DFT results

A neutral S self-interstitial in triclinic Zn6S5Se (space group P1) (36-atom cell, μ_i = μ_i(pure element)) was studied in r2SCAN-L (remark: doubtful: it includes the strain energy of another functional's geometry), where its formation energy E_f equals 2.2 eV.

Within rev-vdW-DF2, a neutral Ta vacancy in TaV2Ru (space group F-43m) (32-atom cell, from the pure elements) (remark: doubtful: it includes the strain energy of another functional's geometry) is found to have a formation energy E_f of 3.7 eV.

A neutral Fe-on-Co antisite (8-fold site) in tetragonal Fe2Co3 (space group I4/mmm) (in the iron-rich limit, using a cell of 25 atoms) was studied in SevenNet-0 (machine-learned potential) (remark: doubtful: it relaxed to a cell whose proportions differ from the given one's by over 8%), where its formation energy E_f equals 0.4 eV.

Neutral C at an interstitial site in tetragonal SrCuGaSi2 (space group I-4m2) (25-atom cell, μ_i = μ_i(pure element)) was studied in AM05 (remark: doubtful: it includes the strain energy of another functional's geometry), where its formation energy E_f equals 2.2 eV.

A neutral O vacancy (site 5 of 6) in Mg2CuTeO6 (space group P1) (30-atom cell, from the pure elements) was studied in DFT-r2SCAN, where its formation energy E_f equals 3.5 eV.

A neutral W vacancy (site 2 of 6) in ZrTaW14 (space group Cmmm) (32-atom cell, from the pure elements) was studied in DFT-HSE06 (remark: doubtful: it includes the strain energy of another functional's geometry), where its formation energy E_f equals 4.9 eV.

A neutral vacancy on the As sublattice (site 1 of 2) in tetragonal In8N3As5 (space group I-4m2) (32-atom cell, μ_i = μ_i(pure element)) was studied in PET-OMat-S (machine-learned potential), where its formation energy E_f equals 1.1 eV.

A neutral Ba-on-Ga antisite (site 2 of 5) in tetragonal Ba2InGa7 (space group P-4m2) (30-atom cell, μ_i = μ_i(pure element)) was studied in DFT-r2SCAN, where its formation energy E_f equals 1.6 eV.

A neutral vacancy on the Ca sublattice in trigonal SrCaCu2P2 (space group P-3m1) (24-atom cell, μ_i = μ_i(pure element)) was studied in DFT-PBEsol, where its formation energy E_f equals 3.7 eV.

A neutral Si-on-Ga antisite in CdGa2SiO6 (space group P-3m1) (40-atom cell, from the pure elements) was studied in BLYP+D3 (remark: doubtful: it includes the strain energy of another functional's geometry), where its formation energy E_f equals -1.4 eV.

A neutral Mo self-interstitial in orthorhombic NbMo2ReS8 (space group Pmm2) (24-atom cell, μ_i = μ_i(pure element)) was studied in HSE06+D3(BJ) (remark: doubtful: it includes the strain energy of another functional's geometry), where its formation energy E_f equals -0.1 eV.

Within DFT-PBEsol, a neutral Ta-on-Nb antisite (site 2 of 5) in TaNb7P8 (space group Amm2) (32-atom cell, from the pure elements) is found to have a formation energy E_f of 0.2 eV.

Within DFT-r2SCAN, a neutral vacancy on the Br sublattice in tetragonal Cs2Rb2OBr2 (space group I4/mmm) (35-atom cell, μ_i = μ_i(pure element)) is found to have a formation energy E_f of 4.4 eV.

A neutral Ge vacancy (site 3 of 3) in FeGe3 (space group P-1) (32-atom cell, Fe-rich) was studied in DFT-r2SCAN, where its formation energy E_f equals 1.5 eV.

Within DFT (LDA), neutral C at an interstitial site in tetragonal ZrCuAl2 (space group P4/mmm) (32-atom cell, μ_i = μ_i(pure element)) (remark: doubtful: it includes the strain energy of another functional's geometry) is found to have a formation energy E_f of 0.6 eV.

Within DFT-PBEsol, a neutral O vacancy (site 8 of 10) in TaNbV2O10 (space group P1) (28-atom cell, from the pure elements) (remark: doubtful: it relaxed to a cell whose proportions differ from the given one's by over 8%) is found to have a formation energy E_f of 2.0 eV.